Calculated properties

| Formula | Case | Theory | Remark | Result |
|---|---|---|---|---|
| polar Pca2₁ HfO2 with cation-site fractions of 6.25% Ba and 12.5% Nb | stress-free, one quasi-random Hf26Nb4Ba2O64 cell, single domain, axis 1 the long one and 3 along the polarization as counted from fluorite | DFT-PBEsol | not checked against measurements | elastic constant C11 314 GPa; elastic constant C22 333 GPa; elastic constant C33 327 GPa; elastic constant C23 114 GPa; elastic constant C13 95 GPa; elastic constant C12 123 GPa |
| GaN (wurtzite), Ca content 16.7% and Zr content 16.7% of cation sites | (0001) film at 0% biaxial strain, one quasi-random Ga32Ca8Zr8N48 cell, single domain | DFT-r2SCAN | not checked against measurements | elastic constant C11 240 GPa; elastic constant C12 121 GPa; elastic constant C13 108 GPa; elastic constant C33 215 GPa; elastic constant C44 65 GPa |
| polar Pca2₁ Hf0.5Zr0.5O2 with cation-site fractions of 3.12% Ba and 3.12% W | stress-free, one quasi-random Hf15Zr15BaWO64 cell, single domain, axis 1 the long one and 3 along the polarization as counted from fluorite | r2SCAN+rVV10 | not checked against measurements | elastic constant C11 320 GPa; elastic constant C22 375 GPa; elastic constant C33 349 GPa; elastic constant C23 127 GPa; elastic constant C13 91 GPa; elastic constant C12 129 GPa |
| polar Pca2₁ ZrO2 with cation-site fractions of 6.25% Sr and 12.5% Ta | stress-free, one quasi-random Zr26Ta4Sr2O64 cell, single domain, axis 1 the long one and 3 along the polarization as counted from fluorite | DFT (LDA) | not checked against measurements | elastic constant C11 359 GPa; elastic constant C22 374 GPa; elastic constant C33 380 GPa; elastic constant C23 137 GPa; elastic constant C13 128 GPa; elastic constant C12 153 GPa |